DFT results

At the r2SCAN+rVV10 level, AuYTe2 (R3m) shows an E_f of -0.83 eV per atom.
At the TPSS level, AgCu4Sn (F-43m) shows a density of states within about 0.2 eV of the Fermi energy of 0.390 states/eV per atom.
According to r2SCAN+rVV10, FeSi (P6/mmm) has a mean atomic volume of 12.8 Å3/atom.
According to DFT (PBEsol), Sc3In2AlN6 (P-3m1) has a conduction-band effective mass of 0.58 mₑ.
According to PBEsol+DMFT, W3Mn (Cmmm) has a max. long-lived d moment (PM state) of 1.970 μB and a max. d-shell μ_inst of 2.710 μB.
According to r2SCAN+rVV10+SOC, Ga4Al3P4As3 (R3m) (remark: doubtful: it includes the strain energy of another functional's geometry) has an E_f of -0.55 eV per atom.
At the RPA@r2SCAN level, Ta2TiVC4 (Pmm2) (remark: doubtful: it includes the strain energy of another functional's geometry) shows an E_f of -0.18 eV per atom.
At the PBEsol+U+SOC level, Gd3RbTl2S6 (C2/m) (remark: doubtful: it includes the strain energy of another functional's geometry) shows an excess enthalpy over a mechanical mixture of R-3m GdTlS2 and R-3m GdRbS2 of -2.670 meV atom⁻¹.
According to HSE03+SOC, Sc2SiTe (R-3m) (biaxial ε_∥ = -1%, (10-10) plane) has a density of states within about 0.2 eV of the Fermi energy of 0.136 states/eV per atom, a strain energy of 1.980 meV atom⁻¹ and an average in-plane stress (σ_xx + σ_yy)/2 (tensile > 0) of -1.383 GPa.
According to PET-MAD-S 1.6 (machine-learned potential), ordered Hg0.25Zn0.75Se0.5Te0.5 (P3m1) (remark: without LO-TO splitting) has an ω_max(Γ) of 217 1/cm.
According to PET-OMat-S (machine-learned potential), PtGaGe (F-43m) (remark: without LO-TO splitting) has an ω_max(Γ) of 156 1/cm.
In experiments on TiRh3 (Pm-3m), the density is 10.51 g/cm³ and a = 3.845 Å (AuCu3 type). At the DFT (r2SCAN) level, L12 TiRh3 shows a density ρ of 10.62 g/cm3, an average nearest-neighbor distance of 2.701 Å, a lattice constant a of 3.820 Å and an average distance from the Rh site to its 12 nearest neighbors of 2.701 Å.